DFT results

Al$_{2}$GeSiO$_{7}$ (space group #8), +1% (001) biaxial strain | DFT-PBE | theoretical bandgap 3.5 eV
CaFCl (space group #129) | r²SCAN+D3(BJ) (remark: doubtful) | harmonic average of the effective mass of holes over crystal directions 6.258 m_0
Mg$_{4}$Ni$_{3}$ (space group #12), -4.5% (001) biaxial strain | DFT-PBEsol | unit cell dimension a 9.411 Å | unit-cell parameter b 4.020 Å | c 6.281 Å | theoretical density 4.207 g/cm3 | average nearest-neighbor distance ⟨d$_{NN}$⟩ 2.488 Å | shortest Ni–neighbor distance in the first coordination shell 2.388 Å
Mo$_{2}$Se$_{3}$Te (space group #44), +3% (010) biaxial strain | rev-vdW-DF2 | cell volume per atom 23 Å3/atom
Cd3ZnF8, sheet | RPBE | ionization potential (IP) 8.2 eV
Ge$_{2}$Sn$_{3}$O$_{10}$ (space group #65) | DFT-PBE | cell volume per atom 11 Å3/atom
Si$_{5}$C$_{3}$Ge$_{2}$ (space group #8), uniaxially strained by +3.6% along [001] | DFT-PBEsol | cell volume per atom 14 Å3/atom
TiVGe2Si2 (space group C2) | revPBE (remark: doubtful: it includes the strain energy of another functional's geometry) | enthalpy of formation -0.3 eV/atom
Ga$_{2}$PSb (space group #115), +2.4% (001) biaxial strain | CHGNet 0.3.0+D3(BJ) (machine-learned potential) | cell volume per atom 24 Å3/atom
CoNiSi$_{2}$ (space group #31) | DFT-PBEsol | cell volume per atom 12 Å3/atom
LaHg$_{2}$ (space group #191), -2% (0001) biaxial strain | DFT-r2SCAN | lowest zone-center optical phonon frequency (negative if imaginary) 43.85 1/cm
Ga$_{4}$C (space group #166), +0.5% (0001) biaxial strain | MACE-MPA-0 (machine-learned potential) | cell volume per atom 20 Å3/atom